{"formula": "tetragonal LaVO4", "sg": "I41/amd", "xc": "GGA-PBEsol", "frequency of the lowest Γ-point optical mode (negative values denote imaginary frequencies) [cm⁻¹]": 82.40, "average ε_∞": 4.250, "zero-frequency electronic refractive index (directional average)": 2.062, "double refraction (n_e − n_o)": 0.231}